crystal	space group	system	theory	remark	Sr 3d core-level binding energy shift relative to substitutional Sr on the La site in charge state -1 [eV]	initial-state term of ΔEB(Sr 3d) (reference: Sr on the La site, defect charge -1) [eV]	core-hole screening contribution to the Sr 3d binding-energy shift with respect to substitutional Sr_La with charge -1 [eV]
hexagonal lanthanum(III) oxide	P-3m1	(Sr_La + Y_La) complex, charge -1, atom: Sr with 7 O at 2.44 to 2.90 Å, part of the defect	r2SCAN ΔSCF	such values missed their lab check, which had only other elements	0.04	0.04	0.00
rhombohedral LaAlO3	R-3c	F on O's site next to Sr on La's site, charge 0, atom: Sr with 1 F at 2.54 Å, 11 O at 2.61 to 2.83 Å and 2 Al at 3.22 Å, part of the defect	r2SCAN ΔSCF	such values missed their lab check, which had only other elements	0.29	0.26	0.03